{"compound": "BaSrAs₃ (barium strontium arsenide)", "space_group": "Pnna, #52", "method": "r²SCAN+rVV10", "crystallographic density Dx [g/cm³]": 5.19, "energy relative to the most stable decomposition products [meV per atom]": 71, "cohesive energy [eV/atom]": 3.72, "Fermi-level density of states [per eV per atom]": 0.30}
{"compound": "RbPO₃ (rubidium polyphosphate)", "space_group": "P2₁/c, #14", "method": "DFT-r2SCAN", "crystallographic density Dx [g/cm³]": 3.29, "energy relative to the most stable decomposition products [meV per atom]": -85, "cohesive energy [eV/atom]": 4.98}
{"compound": "Ca5Rh", "space_group": "Pnma", "method": "r²SCAN+rVV10", "crystallographic density Dx [g/cm³]": 2.48, "energy relative to the most stable decomposition products [meV per atom]": -10, "cohesive energy [eV/atom]": 3.02, "Fermi-level density of states [per eV per atom]": 0.64}
{"compound": "CaHfRh₄Si₄ (calcium hafnium rhodium silicide)", "space_group": "P4/mmm, #123", "method": "DFT-r2SCAN", "crystallographic density Dx [g/cm³]": 7.83, "energy relative to the most stable decomposition products [meV per atom]": 25, "cohesive energy [eV/atom]": 5.89, "Fermi-level density of states [per eV per atom]": 0.21}
{"compound": "inverse perovskite Ti₃InN", "method": "DFT-r2SCAN", "crystallographic density Dx [g/cm³]": 6.13, "energy relative to the most stable decomposition products [meV per atom]": 28, "cohesive energy [eV/atom]": 5.22, "Fermi-level density of states [per eV per atom]": 0.43, "measured": "density 6.15 g/cm³ (cubic, X-ray density)"}
{"compound": "ordered AgTe₁.₅S₀.₅", "space_group": "Cc, #9", "method": "r²SCAN+rVV10", "crystallographic density Dx [g/cm³]": 6.69, "energy relative to the most stable decomposition products [meV per atom]": 50, "cohesive energy [eV/atom]": 2.83}
{"compound": "Na₅Hf₂F₁₃ (sodium hafnium fluoride)", "space_group": "C2/m, #12", "method": "DFT-r2SCAN", "crystallographic density Dx [g/cm³]": 4.59, "energy relative to the most stable decomposition products [meV per atom]": -14, "cohesive energy [eV/atom]": 5.09}
{"compound": "TmCo₂Ge₂ (thulium cobalt germanide)", "space_group": "I4/mmm, #139", "method": "DFT-r2SCAN", "crystallographic density Dx [g/cm³]": 9.38, "energy relative to the most stable decomposition products [meV per atom]": -55, "Fermi-level density of states [per eV per atom]": 0.34}
{"compound": "Sc₃Au₂Hg₃ intermetallic", "space_group": "P6̄2m, #189", "method": "DFT-r2SCAN", "crystallographic density Dx [g/cm³]": 11.38, "energy relative to the most stable decomposition products [meV per atom]": -5, "cohesive energy [eV/atom]": 3.13, "Fermi-level density of states [per eV per atom]": 0.70}
{"compound": "Hf₂₇N₂₆ (hafnium nitride)", "space_group": "Fm3̄m, #225", "system": "spin-restricted", "method": "DFT-r2SCAN", "crystallographic density Dx [g/cm³]": 13.76, "cohesive energy [eV/atom]": 7.44, "Fermi-level density of states [per eV per atom]": 0.289}
{"compound": "Cu₄Au₃Al intermetallic", "space_group": "P4/mmm, #123", "method": "DFT-r2SCAN", "crystallographic density Dx [g/cm³]": 12.79, "energy relative to the most stable decomposition products [meV per atom]": 26, "cohesive energy [eV/atom]": 3.81, "Fermi-level density of states [per eV per atom]": 0.29}
{"compound": "Cd₄Sn₄O₁₁ (cadmium tin oxide)", "space_group": "P1, #1", "method": "DFT-r2SCAN", "crystallographic density Dx [g/cm³]": 7.44, "energy relative to the most stable decomposition products [meV per atom]": 83, "cohesive energy [eV/atom]": 4.03}
{"compound": "Ba₂PdAl intermetallic", "space_group": "R3m, #160", "method": "optB86b-vdW", "crystallographic density Dx [g/cm³]": 4.56, "energy relative to the most stable decomposition products [meV per atom]": 31, "Fermi-level density of states [per eV per atom]": 1.20}
{"compound": "Ta₁₄Al₂₈C₃₅O", "space_group": "R3, #146", "system": "spin-restricted", "method": "DFT-r2SCAN", "crystallographic density Dx [g/cm³]": 7.11, "cohesive energy [eV/atom]": 6.51, "Fermi-level density of states [per eV per atom]": 0.109}
{"compound": "Hg2CdTe3", "space_group": "Cc", "method": "r²SCAN+rVV10", "crystallographic density Dx [g/cm³]": 7.15, "energy relative to the most stable decomposition products [meV per atom]": 4, "cohesive energy [eV/atom]": 2.00}
{"compound": "Lu3S4", "space_group": "I4/mmm", "method": "DFT-r2SCAN", "crystallographic density Dx [g/cm³]": 7.10, "energy relative to the most stable decomposition products [meV per atom]": 40, "cohesive energy [eV/atom]": 5.79, "Fermi-level density of states [per eV per atom]": 0.21}
{"compound": "CsBS₂", "space_group": "Immm, #71", "method": "DFT-r2SCAN", "crystallographic density Dx [g/cm³]": 2.75, "energy relative to the most stable decomposition products [meV per atom]": 51, "cohesive energy [eV/atom]": 4.17}
{"compound": "Bi₄MgTe₇ (bismuth magnesium telluride)", "space_group": "P3̄m1, #164", "method": "r²SCAN+rVV10", "crystallographic density Dx [g/cm³]": 7.20, "energy relative to the most stable decomposition products [meV per atom]": 6, "cohesive energy [eV/atom]": 2.83}
{"compound": "BaOsGa₃ intermetallic", "space_group": "Pm3̄m, #221", "method": "DFT-r2SCAN", "crystallographic density Dx [g/cm³]": 7.81, "energy relative to the most stable decomposition products [meV per atom]": -41, "cohesive energy [eV/atom]": 4.19, "Fermi-level density of states [per eV per atom]": 0.37}
{"compound": "MgAg intermetallic", "space_group": "Pm3̄m, #221", "method": "DFT (LDA)", "crystallographic density Dx [g/cm³]": 6.48, "energy relative to the most stable decomposition products [meV per atom]": -35, "Fermi-level density of states [per eV per atom]": 0.28, "measured": "density 6.07 g/cm³ (beta', single crystal, 200 K)"}
{"compound": "Ho₃Fe₅O₁₂ garnet", "method": "r²SCAN+U", "crystallographic density Dx [g/cm³]": 6.82, "energy relative to the most stable decomposition products [meV per atom]": 1, "measured": "density 6.77 g/cm³ (garnet, X-ray density)"}
{"compound": "Fe₅Co₆Ga intermetallic", "space_group": "Immm, #71", "method": "DFT-r2SCAN", "crystallographic density Dx [g/cm³]": 8.47, "energy relative to the most stable decomposition products [meV per atom]": 0, "cohesive energy [eV/atom]": 4.78, "Fermi-level density of states [per eV per atom]": 0.18}
{"compound": "MnRuSn4", "space_group": "I422", "method": "DFT-r2SCAN", "crystallographic density Dx [g/cm³]": 8.73, "cohesive energy [eV/atom]": 3.80, "Fermi-level density of states [per eV per atom]": 0.42}
{"compound": "Ag₂Ga₂TeSe₃", "space_group": "C2, #5", "method": "DFT-r2SCAN", "crystallographic density Dx [g/cm³]": 5.69, "energy relative to the most stable decomposition products [meV per atom]": 9, "cohesive energy [eV/atom]": 3.14}